{"compound": "PtPdNi2", "system": "(11-20) film, about 8 Å thick, with Fe for the outermost Pd", "method": "PBEsol", "calculated band gap [eV]": 0.00}
{"compound": "Ti2FeRh5B2", "space_group": "P4/mbm", "system": "neutral Ti vacancy defect, 40-site supercell", "method": "r²SCAN", "average outward breathing displacement of the defect's nearest neighbours [Å]": 0.004, "maximum atomic displacement in the host lattice [Å]": 0.090}
{"compound": "Hf3Fe2Cu", "space_group": "P4/mmm", "system": "Pt substituting for Fe, 1 in 8", "method": "r²SCAN", "density of states within about 0.4 eV of the Fermi energy [states/eV per atom]": 0.656, "spin polarisation near the Fermi level [%]": 3.22}
{"compound": "RaHN", "space_group": "I4mm", "system": "neutral N vacancy defect, 24-site supercell", "method": "r²SCAN", "average outward breathing displacement of the defect's nearest neighbours [Å]": -0.596, "maximum atomic displacement in the host lattice [Å]": 0.596}
{"compound": "Fr2ThI6", "space_group": "P-3m1", "method": "MS2", "remark": "doubtful: it includes the strain energy of another functional's geometry", "heat of formation [eV atom⁻¹]": -1.58}
{"compound": "Ti2RuCoSi2", "space_group": "Pmn2_1", "method": "PET-OMat-S (machine-learned potential)", "remark": "without LO-TO splitting", "top zone-centre optical mode [1/cm]": 435}
{"compound": "Ti3WCo2", "space_group": "P4/mmm", "method": "r²SCAN", "heat of formation [eV atom⁻¹]": -0.18}
{"compound": "Ta3Mo4", "space_group": "I4/mmm", "method": "PET-MAD-S 1.6 (machine-learned potential)", "Hill-averaged shear modulus GH [GPa]": 87.24, "Young's modulus E in the Hill approximation [GPa]": 226.4, "elastic modulus C11 [GPa]": 327.7, "elastic modulus C12 [GPa]": 115.5, "elastic modulus C13 [GPa]": 118.0, "elastic modulus C33 [GPa]": 319.1}
{"compound": "BaNb2O6", "space_group": "C2/m", "system": "neutral Cu interstitial, 27-atom supercell, elemental reference states", "method": "PBEsol", "remark": "doubtful", "formation energy [eV]": 2.45}
{"compound": "FeCo4Ge", "system": "(100)-oriented film, with a thickness of about 15 Å, orientation given in the ordered crystal's own axes", "method": "SOGGA", "calculated band gap [eV]": 0.00}
{"compound": "CaF2", "space_group": "P-62m", "system": "neutral H interstitial, 27-atom cell", "method": "r²SCAN", "total magnetization of the cell [μ_B]": 1}
{"compound": "Y2AuCuSi2", "space_group": "P-6m2", "method": "r²SCAN+rVV10", "density of states within about 0.4 eV of the Fermi energy [states/eV per atom]": 0.420}
{"compound": "Ca2Ir2Al", "space_group": "Immm", "method": "vdW-DF-C09", "density of states within about 0.4 eV of the Fermi energy [states/eV per atom]": 0.482}
{"compound": "In4Ga4Se5Te3", "space_group": "Pm", "system": "neutral Te-on-Se antisite (site 2 of 5), 32-atom supercell, elemental reference states", "method": "PBEsol+D3(BJ)", "remark": "doubtful: it includes the strain energy of another functional's geometry", "formation energy [eV]": 0.39}
{"compound": "Cs2NaMnH6", "space_group": "P-3m1", "system": "(11-20) face, 9.3-Å-thick slab", "method": "MS0", "VBM depth below vacuum [eV]": 2.32}
{"compound": "YbNi4As2", "space_group": "P4_2/mnm", "system": "(001) face, 3.7-Å-thick slab", "method": "PBEsol", "work function Φ [eV]": 4.19}
{"compound": "Si7CGe6", "space_group": "R3", "system": "neutral O interstitial, 28-site supercell", "method": "r²SCAN", "calculated HOMO-LUMO gap [eV]": 0.820}
{"compound": "Lu3Ru2Ni", "space_group": "P4/mmm", "method": "vdW-DF2", "density of states within about 0.4 eV of the Fermi energy [states/eV per atom]": 0.510}
{"compound": "Y3NbRu4", "space_group": "P4/mmm", "system": "(110) surface, 9.3 Å film", "method": "HSE06", "density of states within about 0.2 eV of the Fermi energy [states/eV per atom]": 0.517}
{"compound": "KH8N3", "space_group": "C2221", "system": "P substituting for N (3-fold site), 1 in 18", "method": "DD-RSH-CAM", "calculated largest Eg near the Fermi energy [eV]": 5.315, "calculated HOMO-LUMO gap [eV]": 5.315}
{"compound": "Nb5Se4", "space_group": "I4/m", "system": "substitutional Rh on the Nb site (12-fold site), substitution level 1/15", "method": "PBEsol", "ΔE_sub [eV]": 0.33}
{"compound": "V4W3", "space_group": "I4/mmm", "system": "(101) face, 9.1-Å-thick slab", "method": "r²SCAN+SOC", "work function Φ [eV]": 3.99}
{"compound": "SbAlTe3", "space_group": "P2_1/m", "method": "HSE12s", "calculated band gap [eV]": 0.23}
{"compound": "monoclinic SrNb2O6", "method": "PBEsol", "heat of formation [eV atom⁻¹]": -2.99}